Calculated properties

According to r2SCAN+rVV10, V2Au3P3 [P21/m] has a volume of 15 Å^3/atom.

According to the learned potential PET-MAD, at its own relaxed structure and not DFT's, triclinic La2SbO5 [P1] has a MLIP-relaxed volume of 16.46 Å^3/atom, a formation energy ΔEf with structures relaxed and evaluated by a machine-learned interatomic potential of -2.909 eV per atom and an energy relative to competing phases from a machine-learning potential at its own optimized geometries of 86 meV per atom.

According to r2SCAN+DMFT at 600 K with a fixed double counting, paramagnetic, orthorhombic CoRh2 [Pnma] (double counting: fixed, bands: r2scan, kelvin: 600) has a band gap of the paramagnetic state from DMFT of 0.0 eV, a maximum single-axis long-lived local moment of the paramagnetic phase from DMFT of 0.80 Bohr magnetons and a max. local √⟨m_z²⟩ (DMFT) of 1.67 Bohr magnetons.

At the r2SCAN+U level, LaMnAlO4 [P1] shows a ΔHf of -3.2 eV per atom.

At the r2SCAN+rVV10 level, tetragonal Ag3SbS4 [I-42m] shows a volume of 24 Å^3/atom.

According to r2SCAN, TiNb [P-3c1] has a ΔHf of 0.1 eV per atom.

According to r2SCAN, monoclinic CaMnTiN3 [Cm] has a volume of 11 Å^3/atom.

According to r2SCAN, tetragonal W4MnSi3 [I4/mcm] has a volume of 14 Å^3/atom.